DFT results

With r²SCAN-D4//PBE0-D3(BJ), we obtain for the gas-phase reaction VO(NMe2)3 → VO(NMe2)2 + NMe2 (remark: not checked against measurements) a DH_298 (bond dissociation enthalpy) of 283.5 kJ mol⁻¹.